r2SCAN meta-GGA predicts that V4Ga3Al2 intermetallic in C2/m, monoclinic has an electrons per atom (filled shells, V 3d) of 4.0, a band centre from the Fermi level (filled shells, V 3d) of -1.79 eV, an electrons per atom (filled shells, Ga 4s) of 1.1, a band centre from the Fermi level (filled shells, Ga 4s) of -7.08 eV, an electrons per atom (filled shells, Ga 4p) of 2.4 and a band centre from the Fermi level (filled shells, Ga 4p) of -3.88 eV.
r2SCAN meta-GGA gives yttrium rhodium palladium germanide (Y2Rh3PdGe4) in P-4m2, tetragonal a width of hyperbolic range of 0.00 eV and a mean interband ε2 from 800 to 2500 nm of 43.
r2SCAN meta-GGA gives nickel platinum boride (NiPt3B2) in C2/m, monoclinic an elastic constant (C46) of -51.2 GPa.
r2SCAN meta-GGA predicts that potassium calcium thorium fluoride (K2CaThF8) in I-4m2, tetragonal has a mean electron effective mass of 9.40 electron masses.
r2SCAN meta-GGA gives strontium gold silicide (SrAuSi3) in I4mm, tetragonal a shear modulus of 46.4 GPa, a Young's modulus of 119 GPa, a Poisson ratio of 0.28, a density of 6.31 g/cm³, a hydrostatic bulk modulus of 89.6 GPa and a universal anisotropy index of 0.27.
r2SCAN meta-GGA predicts that AgZnAl2 intermetallic in C2/m, monoclinic has an interband ε2 (3 eV) of 13 and an interband ε2 (5 eV) of 2.6.
r2SCAN meta-GGA predicts that FeNi3Al4 in P4/mmm has a reflectance (450 nm) of 42 %, a reflectance (550 nm) of 44 %, a reflectance (633 nm) of 51 % and a reflectance (650 nm) of 52 %.
r²SCAN+U shifted to the HSE06 gap gives strontium manganese palladium oxide (Sr2MnPdO6) in R-3, rhombohedral a refractive index at long wavelengths of 3.66, an electronic permittivity of 13.4, a refractive index at 589 nm of 3.13, a birefringence at long wavelengths of 0.076, a birefringence at 589 nm of 0.103 and an onset of direct absorption at 1 per μm of 1.08 eV.
r²SCAN+rVV10 predicts that Sn2TeSe in R-3m has a band centre from the Fermi level (filled shells, Te 5p) of -3.38 eV, an electrons per atom (filled shells, Se 4p) of 4.5 and a band centre from the Fermi level (filled shells, Se 4p) of -3.73 eV.
r2SCAN meta-GGA predicts that Ni3VSe2S2 in Cmm2, orthorhombic has a field gradient Vzz (S) of -5.29 ×10²¹ V/m², a field gradient's asymmetry (S) of 0.02, a quadrupole coupling size (S) of 8.87 MHz and a highest NQR line (S) of 4.44 MHz.
r²SCAN+rVV10 predicts that rubidium indium uranium bromide (RbIn2UBr8) in P2/m, monoclinic has a quadrupole coupling size (In) of 93.0 MHz and a highest NQR line (In) of 15.2 MHz.
r2SCAN meta-GGA gives Mg3PdPt2In3 intermetallic in P-62m, hexagonal a volume of 19 Å³ per atom.